First-principles data

## orthorhombic BaTiO3(100) with a hexagonal Re(10-10) overlayer
r2SCAN+rVV10 results
remark: this method failed a lab check: work of separation
W_sep: 2.48 J/m²

## cubic ZnS(110) with a hexagonal La(0001) overlayer
r2SCAN+rVV10 results
remark: this method failed a lab check: work of separation
W_sep: 1.78 J/m²